Simulation summary

[r2SCAN meta-GGA] Al₂InB₂Sb₄P (space group Imm2), using the InAl₂B₂Sb₄As cell parameters: orientationally averaged effective hole mass (harmonic average) = 0.167 m_0
[DFT (PBEsol)] Ag₆AsPS₆ (space group R3): orientationally averaged effective hole mass (harmonic average) = 0.510 m_0
[r2SCAN meta-GGA] GaY₃O₆ (space group Cmc2₁), +2% equibiaxial strain in (001) (remark: doubtful): orientationally averaged effective hole mass (harmonic average) = 1.743 m_0
[r2SCAN meta-GGA] Zn5HgSiO8 (space group Immm) (remark: doubtful): orientationally averaged effective hole mass (harmonic average) = 0.736 m_0
[r2SCAN+D3(BJ)] TiBr₂I₂ (space group Cmmm), [001]–[100] shear strain: +3.6%: orientationally averaged effective hole mass (harmonic average) = 1.232 m_0, energy relative to the unstrained structure = 0.923 meV per atom, shear stress τ = 0.257 GPa
[rVV10] C₁₀H₆Ga₂F₄N₄ (space group C2/m), under uniaxial strain of +3% in the [001] direction (remark: doubtful): orientationally averaged effective hole mass (harmonic average) = 3.458 m_0
[DFT (PBEsol)] AgScCaTe₃ (space group Cmcm) (remark: doubtful: the gap is so narrow that the bands may be inverted): orientationally averaged effective hole mass (harmonic average) = 0.233 m_0
[DFT (PBEsol)] KAlS2 (space group C2) (remark: doubtful): orientationally averaged effective hole mass (harmonic average) = 2.375 m_0
[vdW-DF-cx] C₃H₃IO₂ (space group Cmce), under an applied pressure of 2 GPa: orientationally averaged effective hole mass (harmonic average) = 2.132 m_0
[r2SCAN meta-GGA] β-BeO, under uniaxial strain of -3% in the [100] direction (remark: doubtful: two programs disagree under PBEsol): orientationally averaged effective hole mass (harmonic average) = 1.814 m_0
[r2SCAN+rVV10] TiZrK₂O₆ (space group Cm) (remark: doubtful): orientationally averaged effective hole mass (harmonic average) = 4.676 m_0
[r2SCAN meta-GGA] LiNbO3-type SnZnO₃ (space group R3c), +3.6% strain along [1-100], no Poisson relaxation: orientationally averaged effective hole mass (harmonic average) = 2.837 m_0, energy relative to the unstrained structure = 13.94 meV per atom, uniaxial stress (tension positive) = 10.96 GPa
[DFT-LDA] ordered InSe₀.₅S₀.₅ (space group P-6m2), -1% equibiaxial strain in (0001): orientationally averaged effective hole mass (harmonic average) = 0.190 m_0, energy relative to the unstrained structure = 1.922 meV per atom, ⟨σ∥⟩ (tension positive) = -0.968 GPa
[rev-vdW-DF2] CoI₃ (space group C2/m), under uniaxial strain of +1.6% in the [010] direction (remark: doubtful): orientationally averaged effective hole mass (harmonic average) = 1.501 m_0
[HSE06 hybrid DFT] WLiNa₂O₃F₃ (space group R3) (remark: doubtful): orientationally averaged effective hole mass (harmonic average) = 5.824 m_0
[BEEF-vdW] LiPAsN (space group I2₁2₁2₁): orientationally averaged effective hole mass (harmonic average) = 0.338 m_0